Simulation summary

crystal  space group  case  functional  result
InAuMg4  I422  -  DFT-HSE06  DOS within ~0.2 eV of E_F 0.336 states/eV per atom
RuO2  P42/mnm  +3% biaxial strain in the (110) plane, other dimensions held  DFT (LDA)  DOS within ~0.2 eV of E_F 0.632 states/eV per atom; ΔE vs. the undeformed cell 42.09 meV atom⁻¹; avg. in-plane stress (+ = tension) 21.19 GPa